formula; case; method; remark; result
bare wurtzite ZnO(10-10) after O → 2 Cl substitution at 4.5 nm⁻²; recoil ejection of ZnCl from the surface, single trajectory, E_recoil = 9.182 eV, ZnCl with its bridging ligands kicked collectively along the outward normal, 1 Zn–O + 2 Zn–Cl + 1 Cl–Zn bonds to the surface, Zn depth 1.23 Å below the top atom, cell area 1.34 nm², 0 K, leaving fragment = kicked atoms + ligands still attached − any lost; r2SCAN molecular dynamics; may be off, as the trajectory didn't conserve energy well; "F_restore on the departing fragment, t = 13.92 fs 1.94 eV/Å; F_restore on the departing fragment, t = 25.36 fs 1.63 eV/Å; F_restore on the departing fragment, t = 39.53 fs 1.56 eV/Å; F_restore on the departing fragment, t = 54.44 fs 1.91 eV/Å; F_restore on the departing fragment, t = 70.87 fs 2.20 eV/Å; F_restore on the departing fragment, t = 88.06 fs 2.49 eV/Å"
reconstructed m-HfO2(001) (initially bare) with 8.5 per nm² of O→2 F substitutions; recoil ejection of HfF5 from the surface, single trajectory, E_recoil = 9.425 eV, HfF5 with its bridging ligands kicked collectively along the outward normal, 1 Hf–O + 1 Hf–F + 5 F–Hf bonds to the surface, Hf depth 1.57 Å below the top atom, cell area 1.06 nm², 0 K, leaving fragment = kicked atoms + ligands still attached − any lost; r2SCAN molecular dynamics; may be off, as the trajectory didn't conserve energy well; "F_restore on the departing fragment, t = 328.64 fs 0.10 eV/Å; F_restore on the departing fragment, t = 367.64 fs 0.05 eV/Å"
monolayer of MoS2, then modified (S replaced by 2 O: 2.9 per nm²); recoil ejection of SO from the surface, single-trajectory MD, 2.449 eV recoil of the whole SO group along the outward surface normal, 2 S-O bonds to the surface, S 0.87 Å below the highest atom, 1.40 nm² cell, 0 K, departing fragment including ligands taken along by the kicked atoms and excluding any that broke off; r2SCAN molecular dynamics; may be off, as the trajectory didn't conserve energy well; "F_restore on the departing fragment, t = 469.8 fs -0.11 eV/Å; F_restore on the departing fragment, t = 556.8 fs -0.50 eV/Å"